{"formula": "a-SiO₂ (4.1 OH/nm²)", "case": "band of the symmetric C-H stretch of CH3 bonded to O (the lower in wavenumber of 2 such; one mode per cell) at the reacting site after the step O-H* + O-Hf(OMe)3* → (O)2Hf(OMe)2* + MeOH (earlier: Hf(OMe)4 monomer binds at O-H and loses OMe as MeOH), 1.5 nm² cell", "xc": "DFT (PBEsol)", "remark": "not checked against measurements; one small patch, and a learned potential made the glass; the product may have lower forms; rough, from few k-points", "infrared intensity per cell, sum of the two in-plane polarizations [km/mol]": 92}
{"formula": "β-Si₃N₄(0001) surface terminated with 6.0 NH₂ and 6.0 NH per nm²", "case": "band of the twist of CH2 bonded to two C (mixed with the rock of CH3 bonded to C; bend of CH bonded to two C and Ru; one mode per cell) at the reacting site after the step N-H* + Ru(EtCp)(dmpd) → N-Ru(EtCp)* + Hdmpd (dmpd = 2,4-dimethylpentadienyl), 1.5 nm² cell", "xc": "rev-vdW-DF2", "remark": "not checked against measurements; the product may have lower forms", "IR intensity per cell with the field normal to the surface [km/mol]": 0.9}
{"formula": "(2×1) reconstruction of clean Si(001)", "case": "band of the bend of SiH bonded to two Cl and Ge (the higher in wavenumber of 2 such; one mode per cell) at the reacting site after the step SiH2Cl2(g) → SiHCl2* + H* (at the two atoms of one dimer (bare Si and bare Ge)), 2.4 nm² cell", "xc": "DFT (PBEsol)", "remark": "not checked against measurements; the product may have lower forms", "IR intensity per cell with the field normal to the surface [km/mol]": 0.9}
{"formula": "amorphous InGaZnO4 with 6.9 OH per nm²", "case": "band of the twist of CH2 bonded to C and N (mixed with the wag of CH2 bonded to C and N; the higher in wavenumber of 2 such; one mode per cell) at the reacting site before the step O-H* + O-SiH2(NEt2)* → (O)2SiH2* + HNEt2 (earlier: SiH2(NEt2)2 binds at O-H and loses NEt2 as HNEt2), 1.2 nm² cell", "xc": "rev-vdW-DF2", "remark": "not checked against measurements; one small patch, and a learned potential made the glass", "IR intensity per cell with the field normal to the surface [km/mol]": 0.2}